Simulation summary

Formula, Space group, Functional, Remark, Result
Ta3Cu–a-ZrO2 interface, -, r²SCAN, a learned potential made the glass, metal work function after separation from the dielectric 4.07 eV; rigid work of separation 3.24 J m⁻²
monoclinic FeMn3P4, Pm, r²SCAN, -, site magnetic moment (max.) 2.35 μB; magnetisation μ_0M 0.00 T; absolute spin polarisation at the Fermi level 0.00 %; energetic preference for ferromagnetism over the lowest-lying alternative ordering -53 meV per magnetic atom
"trigonal SrMg2As2 (10-11) covered by rhombohedral RbLaSe2 (10-11), coincidence cell 2", -, r2SCAN+rVV10, -, work of separation W_sep 0.664 J m⁻²; shortest nearest-neighbor distance across the interface 2.53 Å; interface dipole -0.311 eV
tin selenide (100) (Pnma) covered by cubic indium antimonide (111)A, -, r2SCAN+rVV10, -, work of separation W_sep 0.466 J m⁻²; shortest nearest-neighbor distance across the interface 3.01 Å
Sb on ZnTe(110), -, r²SCAN, -, specific interface energy γ_i 0.533 J m⁻²
P63/mmc Ti3SiC2(0001) on Fm-3m Au(111), -, r2SCAN+rVV10, -, work of separation W_sep 4.25 J m⁻²; shortest nearest-neighbor distance across the interface 2.63 Å; contact potential V_c -0.383 eV
"Fm-3m Pd(110) on F-43m SiC(110), fit 2", -, r2SCAN+rVV10, this method failed a lab check: work of separation, work of separation W_sep 3.41 J m⁻²
orthorhombic barium magnesium fluoride (010) with a trigonal boron oxide (01-11) overlayer, -, r2SCAN+rVV10 with HSE06 band edges, -, valence band discontinuity ΔE_v (positive if higher in B2O3) 1.54 eV; conduction band discontinuity ΔE_c (positive if higher in B2O3) 0.587 eV
Sr-ended strontium hafnate (101) (orthorhombic perovskite structure)–AgMg (110) interface, -, r2SCAN+rVV10, -, interface spacing 2.79 Å
P6/mmm AlB2(0001) on Fm-3m Au(111), -, r2SCAN+rVV10, -, work of separation W_sep 2.88 J m⁻²; shortest nearest-neighbor distance across the interface 2.60 Å; contact potential V_c -0.992 eV
Cu(111) on Hf-ended SrHfO3(010) (orthorhombic perovskite structure), -, r2SCAN+rVV10 with HSE06 band edges, -, φ_Bn 2.67 eV
"tetragonal zirconia (100) covered by cubic germanium telluride (110), coincidence cell 2", -, r2SCAN+rVV10, -, work of separation W_sep 0.698 J m⁻²; shortest nearest-neighbor distance across the interface 1.89 Å; interface dipole 1.48 eV
rhombohedral Y6WO12 (10-11) covered by fcc platinum (111), -, r2SCAN+rVV10, this method failed a lab check: work of separation, work of separation W_sep 1.53 J m⁻²
orthorhombic Ag2BaSnS4 (001) covered by δ-NbN (100), -, r2SCAN+rVV10, -, shortest nearest-neighbor distance across the interface 2.53 Å; interface dipole -0.871 eV
P63/mmc BN(0001) on P-3m1 SnS2(0001), -, r2SCAN+rVV10, -, work of separation W_sep 0.304 J m⁻²; shortest nearest-neighbor distance across the interface 3.33 Å; interface dipole -0.166 eV
Pm-3m TmTl(110) on Pna21 MgGeN2(010), -, r2SCAN+rVV10, this method failed a lab check: work of separation, work of separation W_sep 2.04 J m⁻²
cubic lead titanate (100) covered by fcc platinum (100), -, r2SCAN+rVV10, -, shortest nearest-neighbor distance across the interface 2.12 Å; interface dipole 1.61 eV
cubic strontium fluoride (111) covered by orthorhombic bismuth trifluoride (101), -, r2SCAN+rVV10, -, work of separation W_sep 0.846 J m⁻²; shortest nearest-neighbor distance across the interface 2.31 Å; interface dipole 1.12 eV
fcc thorium (100) on cubic praseodymium nitride (100), -, r2SCAN+rVV10 with HSE06 band edges, this method failed a lab check: a barrier's change between two metals on one substrate; 4f levels left out, φ_Bn -0.479 eV; φ_Bp 0.897 eV
"rhombohedral KYS2 (10-14) covered by hexagonal tungsten carbide (10-10), coincidence cell 2", -, r2SCAN+rVV10, this method failed a lab check: work of separation, work of separation W_sep 0.957 J m⁻²
Im-3m Ir3Ge7(100) on I4/mmm Gd2BiO2(001), -, r2SCAN+rVV10, -, work of separation W_sep 2.73 J m⁻²; shortest nearest-neighbor distance across the interface 3.10 Å; contact potential V_c 0.650 eV
chalcopyrite copper aluminum ditelluride (110) covered by cubic Ca3SnO (110), -, r2SCAN+rVV10, -, work of separation W_sep 1.03 J m⁻²; shortest nearest-neighbor distance across the interface 2.75 Å; interface dipole -2.05 eV
MgAl2S4 on antimonene, -, r2SCAN+rVV10 with HSE06 band edges, this method failed a lab check: barrier for holes, valence band discontinuity ΔE_v (positive if higher in antimonene) 1.12 eV
tetragonal tungsten disilicide (001) covered by tetragonal pentatungsten trisilicide (100), -, r2SCAN+rVV10, -, work of separation W_sep 2.94 J m⁻²; shortest nearest-neighbor distance across the interface 2.29 Å; contact potential V_c -0.0865 eV